According to DD-RSH-CAM, silver in an interstitial position (Agᵢ) in ScAl₇N₈ (Cm) (alloy with an ordered atomic arrangement) (remark: a lower state may be missing; the carriers may be the host's own; a charge may not be stable; this method missed its lab check) has a q_max (stable charge states) of 3 e.